Computed values

r2SCAN+rVV10 run on Na2AuSbCl6 (space group P1) finished: volume = 26.2 Å³ per atom